{"compound": "Sr3CaSb2O9", "space_group": "P21/c", "method": "DFT-r2SCAN", "theoretical smallest direct band-gap energy E_g,dir [eV]": 2.55, "theoretical SOC-corrected band gap [eV]": 2.53}
{"compound": "KGd(SO4)2", "space_group": "P-1, #2", "method": "DFT-HSE06", "theoretical smallest direct band-gap energy E_g,dir [eV]": 7.42}
{"compound": "K9InSe7", "space_group": "P2_1/c, #14", "method": "r²SCAN+rVV10", "theoretical smallest direct band-gap energy E_g,dir [eV]": 2.24}
{"compound": "zinc-blende InAs", "space_group": "F-43m", "method": "DFT-HSE06", "theoretical smallest direct band-gap energy E_g,dir [eV]": 0.43, "theoretical SOC-corrected band gap [eV]": 0.30, "theoretical smallest direct gap including spin–orbit coupling (SOC) [eV]": 0.30, "measured": "band gap 0.35 eV (298 K), band gap 0.35 eV (zincblende, 300 K)"}
{"compound": "Zn2Fe3CrO8", "space_group": "R-3m", "method": "DFT-HSE06", "theoretical smallest direct band-gap energy E_g,dir [eV]": 3.06}
{"compound": "Cs2RbKV2O7", "space_group": "C2/m, #12", "method": "DFT-HSE06", "theoretical smallest direct band-gap energy E_g,dir [eV]": 5.26, "theoretical SOC-corrected band gap [eV]": 5.14}
{"compound": "Sr5(BO3)3Cl", "space_group": "C222_1, #20", "method": "DFT-HSE06", "theoretical smallest direct band-gap energy E_g,dir [eV]": 5.78, "theoretical SOC-corrected band gap [eV]": 5.66}
{"compound": "RbAgPtCl6", "space_group": "P312", "method": "DFT-HSE06", "theoretical smallest direct band-gap energy E_g,dir [eV]": 2.73, "theoretical SOC-corrected band gap [eV]": 2.70, "theoretical smallest direct gap including spin–orbit coupling (SOC) [eV]": 2.76}
{"compound": "SrPbBr4", "space_group": "C2/m, #12", "method": "DFT-HSE06", "theoretical smallest direct band-gap energy E_g,dir [eV]": 4.03, "theoretical SOC-corrected band gap [eV]": 3.40, "theoretical smallest direct gap including spin–orbit coupling (SOC) [eV]": 3.48}
{"compound": "Cs3La(N3)6", "space_group": "P-1, #2", "method": "DFT-HSE06", "theoretical smallest direct band-gap energy E_g,dir [eV]": 5.09, "theoretical SOC-corrected band gap [eV]": 5.01}
{"compound": "Sr2AcNpN4", "space_group": "P2/m, #10", "method": "DFT-HSE06", "theoretical smallest direct band-gap energy E_g,dir [eV]": 1.17}
{"compound": "FrKH4", "space_group": "P1, #1", "method": "DFT-HSE06", "theoretical smallest direct band-gap energy E_g,dir [eV]": 3.86, "theoretical SOC-corrected band gap [eV]": 3.73, "theoretical smallest direct gap including spin–orbit coupling (SOC) [eV]": 3.85}
{"compound": "ordered InSe0.75S0.25", "space_group": "P6_3mc, #186", "method": "GW (G0W0 from r²SCAN)", "theoretical smallest direct band-gap energy E_g,dir [eV]": 1.52, "quasi-particle pole strength at the valence band top": 0.77, "quasiparticle weight at the conduction band minimum": 0.80, "theoretical SOC-corrected band gap [eV]": 1.51, "theoretical smallest direct gap including spin–orbit coupling (SOC) [eV]": 1.51}
{"compound": "LiLa2CuO2Te2", "space_group": "P-4m2, #115", "method": "DFT-HSE06", "theoretical smallest direct band-gap energy E_g,dir [eV]": 2.74, "theoretical SOC-corrected band gap [eV]": 2.40, "theoretical smallest direct gap including spin–orbit coupling (SOC) [eV]": 2.50}
{"compound": "Cs2PbCl2F2", "space_group": "I4/mmm, #139", "method": "DFT-HSE06", "theoretical smallest direct band-gap energy E_g,dir [eV]": 4.36, "theoretical SOC-corrected band gap [eV]": 3.52, "theoretical smallest direct gap including spin–orbit coupling (SOC) [eV]": 3.52}
{"compound": "molybdenum(III) metaphosphate", "space_group": "Cc, #9", "method": "DFT-HSE06", "theoretical smallest direct band-gap energy E_g,dir [eV]": 4.13}